HSE06-D3(BJ)//r2SCAN+rVV10 predicts that TaCl5 adsorbed on methylated amorphous SiO2 (a model of SiOCH), with 2.8 Si-CH3 and 1.4 OH per nm² (1.45 nm² cell) (remark: not checked against measurements; one patch of a glass that a learned potential made; the slab may have a lower form) has a molecular adsorption energy (negative if bound) of -1.08 eV.